{"compound": "PtSn4", "space_group": "P3121, trigonal", "method": "r²SCAN", "net magnetic moment [μB/atom]": 0.00}
{"compound": "VMoAl3Si", "space_group": "Pc, monoclinic", "method": "r²SCAN", "net magnetic moment [μB/atom]": 0.00}
{"compound": "MgZnGe2Te5", "space_group": "P3m1, trigonal", "method": "r²SCAN+rVV10", "net magnetic moment [μB/atom]": 0.00}
{"compound": "BaSc2Se4", "space_group": "Pmmn, orthorhombic", "method": "r²SCAN", "net magnetic moment [μB/atom]": 0.00}